Simulation summary

Formula; Case; Theory; Remark; Result
interfacial Ca at coincident Cu(111)/Ru(0001); areal solute density 1/0.72 nm⁻², commensurate 13:12 surface cells, θ = 16.1°, ε(Ru) = -2.7%, -2.7%; RPBE; "the same calculation in r2SCAN missed its lab check; an idealized interface, with no sites tried inside the Ru; the conductor would break within itself first"; free-surface minus interface segregation energy per solute atom (Rice-Wang, negative = embrittling), with the solute on the Cu fracture surface -1.41 eV
P at the coincidence-site interface formed by Ru(0001) and WC-structure TaN(0001) with N termination; one impurity atom per 1.01 nm², near-coincidence match of 16:13 surface cells, in-plane rotation 13.9°, misfit accommodated by straining TaN 2.2% and 2.2%; PBEsol; "the same calculation in r2SCAN missed its lab check; an idealized interface, with no sites tried inside the TaN; the fracture surfaces are metastable"; Rice-Wang change in cleavage work per impurity atom (negative when embrittling), impurity left on the TaN side of the cleaved interface -0.69 eV
interstitial O at the coincidence interface of C54 TiSi2(001) with two sheets of graphene; one solute atom per 0.59 nm², matched at 1:4 surface cells, rotated by 0.1°, graphene strained by -2.8% and -3.4%, with a the shortest axis and c the longest; r²SCAN+rVV10; "the same calculation in r2SCAN missed its lab check; an idealized interface, with no sites tried inside the graphene; on the faces it's nearly two separate defects; the fracture surfaces are metastable"; "Rice-Wang change in cleavage work per impurity atom (negative when embrittling), impurity left on the TiSi2 side of the cleaved interface -0.64 eV; solute effect on work of separation, ΔW_sep per unit area, solute on the TiSi2 cleavage surface -0.17 J/m²"
Pt at the coincidence interface of Mo(110) with Ti-terminated TiN(111); one solute atom per 0.98 nm², matched at 14:13 surface cells, rotated by 0.8°, TiN strained by 0.2% and -2.7%; PBEsol; "the same calculation in r2SCAN missed its lab check; an idealized interface, with no sites tried inside the TiN"; free-surface minus interface segregation energy per solute atom (Rice-Wang, negative = embrittling), with the solute on the Mo fracture surface -0.22 eV
Ni segregating to the (21-31) twin boundary of hexagonal close-packed Ru; 0.93 nm² per solute atom; RPBE; only its sign in r2SCAN was checked against measurements; Rice-Wang change in work of separation per solute atom, solute at its most stable site on either fracture surface (negative if embrittling) -0.35 eV
Co at the coincidence interface of Rh(111) with bcc Ta(110); one solute atom per 0.75 nm², matched at 6:5 surface cells, rotated by 19.5°, Ta strained by -0.4% and -2.4%; RPBE; "the same calculation in r2SCAN missed its lab check; an idealized interface, with no sites tried inside the Ta; the conductor would break within itself first"; free-surface minus interface segregation energy per solute atom (Rice-Wang, negative = embrittling), with the solute on the Ta fracture surface -0.09 eV
germanium at the coincidence-lattice interface between Mo(110) and bcc Ta(110); areal solute density 1/0.63 nm⁻², commensurate 9:8 surface cells, θ = 19.5°, ε(Ta) = 1.1%, 1.1%; RPBE; "the same calculation in r2SCAN missed its lab check; an idealized interface, with no sites tried inside the Ta; an atom of the conductor has entered the other material"; free-surface minus interface segregation energy per solute atom (Rice-Wang, negative = embrittling), with the solute on the Ta fracture surface -1.16 eV
F at the coincidence interface of Cu(111) with C-terminated 3C-SiC(-1-1-1); one solute atom per 0.72 nm², matched at 13:9 surface cells, rotated by 13.9°, SiC strained by -1.4% and -1.4%; PBEsol; "the same calculation in r2SCAN missed its lab check; an idealized interface, with no sites tried inside the SiC; includes a transfer of charge that parted faces wouldn't have"; Rice-Wang change in cleavage work per impurity atom (negative when embrittling), impurity left on the SiC side of the cleaved interface -2.47 eV